* Cs$_2$HgF$_4$ (I4/mmm): r2SCAN, of the electrons alone, at long wavelengths index of refraction 1.598, optical anisotropy Δn 0.024
* Na$_4$Cu$_2$OTe$_2$ (I4/mmm): r2SCAN, of the electrons alone, at long wavelengths index of refraction 2.075, optical anisotropy Δn 0.401
* silver tetrachloropalladate (P4/mmm): r2SCAN, of the electrons alone index of refraction 2.050, optical anisotropy Δn 0.161
* TiTaN$_3$ (R3c): r2SCAN, of the electrons alone, at long wavelengths index of refraction 3.647, optical anisotropy Δn 0.426
* TlPbLuF$_6$ (F-43m): r2SCAN, of the electrons alone, at long wavelengths index of refraction 1.595, optical anisotropy Δn 0.000
* TaO2I (Cmcm): r2SCAN, of the electrons alone, at long wavelengths index of refraction 2.424, optical anisotropy Δn 0.281
* Al$_{10}$SiO$_{17}$ (P6$_3$mc): HSE06, of the electrons alone, at long wavelengths index of refraction 1.609, optical anisotropy Δn 0.057
* mercuric hexafluorosilicate (R-3): r2SCAN, of the electrons alone, at long wavelengths index of refraction 1.542, optical anisotropy Δn 0.013
* Na$_5$Hf$_2$F$_{13}$ (C2/m): r2SCAN, of the electrons alone index of refraction 1.421, optical anisotropy Δn 0.009
* TlScO$_2$ (R-3m): r2SCAN, of the electrons alone, at long wavelengths index of refraction 2.810, optical anisotropy Δn 0.468
* Na2TeO4 (Cmmm): r2SCAN, of the electrons alone, at long wavelengths index of refraction 1.629, optical anisotropy Δn 0.304
* Na$_3$Sb(AsF$_6$)$_2$F$_6$ (P312): r2SCAN, of the electrons alone, at long wavelengths index of refraction 1.369, optical anisotropy Δn 0.002
* KAgBr$_2$ (R-3m): r2SCAN, of the electrons alone index of refraction 1.842, optical anisotropy Δn 0.090
* sodium aluminum molybdate (P-3m1): r2SCAN, of the electrons alone, at long wavelengths index of refraction 1.772, optical anisotropy Δn 0.057
* KMgP (P4/nmm): r2SCAN, of the electrons alone, at long wavelengths index of refraction 2.311, optical anisotropy Δn 0.223
* RbOH (Cmc21): r2SCAN, of the electrons alone, at long wavelengths index of refraction 1.571, optical anisotropy Δn 0.007